Q: What does r2SCAN+rVV10 give for a Nb(110)/CrSBr(001) junction?
A: The shortest distance across is 2.75 Å and the interface dipole is -0.80 eV.

Q: What does r2SCAN+rVV10 give for a MoC(11-20)/BeSiN2(010) junction?
A: The shortest distance across is 1.59 Å and the interface dipole is 0.17 eV.

Q: What does r2SCAN+rVV10 give for an AuZn(110)/trigonal GeO2(10-10) junction?
A: The shortest distance across is 1.94 Å.

Q: What does r2SCAN+rVV10 give for a ZrS(001)/InPO4(011) junction?
A: The shortest distance across is 2.13 Å and the interface dipole is -1.91 eV.

Task: estimate the r2SCAN+rVV10 result for a NiS(02-21)/RuSi(110) junction.
Answer: shortest distance across 2.28 Å and interface dipole 0.16 eV

Q: What does r2SCAN+rVV10 give for a Ti5Al2C3(0001)/TcP3(100) junction?
A: The shortest distance across is 2.46 Å and the interface dipole is -0.15 eV.

Task: estimate the r2SCAN+rVV10 result for an Ac(111)/YF3(101) junction.
Answer: shortest distance across 2.68 Å and interface dipole 0.38 eV

Q: What does r2SCAN+rVV10 give for a ZrB12(110)/Ca2Ga2O5(010) junction?
A: The shortest distance across is 1.38 Å and the interface dipole is 1.47 eV.

Task: estimate the r2SCAN+rVV10 result for a CoAl(110)/cubic GaN(110) junction.
Answer: shortest distance across 1.91 Å and interface dipole 0.38 eV

Task: estimate the r2SCAN+rVV10 result for a RhTe(10-10)/hexagonal Si3N4(10-10) junction.
Answer: shortest distance across 2.08 Å and interface dipole -1.02 eV

Q: What does r2SCAN+rVV10 give for a Pd2B(010)/orthorhombic BaTiO3(010) junction?
A: The shortest distance across is 1.35 Å and the interface dipole is 0.97 eV.

Q: What does r2SCAN+rVV10 give for a Ti3Se4(10-10)/Si2N2O(110) junction?
A: The shortest distance across is 1.93 Å and the interface dipole is -1.34 eV.